Calculated properties

Formula; System; Theory; Remark; Absolute IR intensity A per cell (E-field perpendicular to the surface) [km/mol]
α-cristobalite SiO2(101) with 4.9 single silanols per nm²; band of the C-C stretch of CH3 bonded to C (one mode per cell) at the reacting site after the step O-SiMe3* + ZnEt2 → O-ZnEt* + SiMe3Et (earlier: SiMe3(NMe2) binds at O-H and loses NMe2 as HNMe2), 1.6 nm² cell; PBEsol; "not checked against measurements; the product may have lower forms"; 0.1